First-principles data

Mg2PbSiP4 in I-4 by DFT-HSE06 => Hill shear modulus 31.78 GPa, Young's modulus E in the Hill approximation 82.29 GPa, formation energy referenced to the I-42d phases of MgSiP₂ and MgPbP₂ 5.099 meV per atom, Voigt-Reuss-Hill Poisson ratio ν_VRH 0.295, longitudinal wave speed cL in a polycrystal 5.488 km s⁻¹, vt (polycrystal) 2.961 km s⁻¹
Ti2Fe in I4/mmm by MACE-MPA-0 (machine-learned potential) => Hill shear modulus 52.65 GPa, Young's modulus E in the Hill approximation 141.1 GPa, elastic stiffness constant C11 238.5 GPa, elastic stiffness constant C12 84.30 GPa, elastic stiffness constant C13 101.9 GPa, elastic stiffness constant C33 271.4 GPa
HfS₃Se₃Zr₂ in Cm by PET-OMat-S+D3(BJ) (machine-learned potential) => Hill shear modulus 27.70 GPa, Young's modulus E in the Hill approximation 67.87 GPa, Voigt-Reuss-Hill Poisson ratio ν_VRH 0.225
BrCa₂H₃ in P-3m1 by DFT-PBEsol => Hill shear modulus 30.43 GPa, Young's modulus E in the Hill approximation 74.77 GPa, elastic stiffness constant C11 92.78 GPa, elastic stiffness constant C12 33.76 GPa, elastic stiffness constant C13 18.69 GPa, elastic stiffness constant C33 87.38 GPa
PdV₅ in C2/m by SevenNet-l3i5 (machine-learned potential) => Hill shear modulus 29.21 GPa, Young's modulus E in the Hill approximation 82.65 GPa, Voigt-Reuss-Hill Poisson ratio ν_VRH 0.415, longitudinal wave speed cL in a polycrystal 5.261 km s⁻¹, vt (polycrystal) 2.007 km s⁻¹, Debye temperature ΘD from the average sound velocity 282.7 K
In5Ga3Se6S2 in P3m1 by rVV10 => Hill shear modulus 14.72 GPa, Young's modulus E in the Hill approximation 37.85 GPa, elastic stiffness constant C11 69.43 GPa, elastic stiffness constant C12 22.05 GPa, elastic stiffness constant C13 13.37 GPa
Br₃CsPd in C2/m by PET-OMat-S (machine-learned potential) => Hill shear modulus 2.50 GPa, Young's modulus E in the Hill approximation 6.62 GPa, Voigt-Reuss-Hill Poisson ratio ν_VRH 0.327, longitudinal wave speed cL in a polycrystal 1.575 km s⁻¹, vt (polycrystal) 0.799 km s⁻¹, Debye temperature ΘD from the average sound velocity 77.51 K
AsF₂N in Cmc2₁ by r2SCAN+D3(BJ) => Hill shear modulus 5.84 GPa, Young's modulus E in the Hill approximation 15.62 GPa, Voigt-Reuss-Hill Poisson ratio ν_VRH 0.337